DFT results

rhombohedral Mg2ScTaO6 (R3, #146), at 600 K | r2SCAN | a-axis phonon thermal conductivity κph: 4.1 W/mK | lattice thermal conductivity along the b axis: 4.1 W/mK | κ_lat (c axis): 4.0 W/mK
monoclinic ordered CdSnAs1.5P0.5 (C2, #5), at 600 K | r2SCAN+rVV10 | lattice component of thermal conductivity (κl): 3.5 W/mK | isotopically pure lattice thermal conductivity: 3.5 W/mK | κL at 100 nm grain size: 1.8 W/mK | thermal diffusivity α (lattice only): 2.4 mm²/s | volumetric heat capacity at constant volume: 1.50 MJ/(m³ K) | anharmonic linewidth/frequency (heat-capacity-weighted, %): 3.2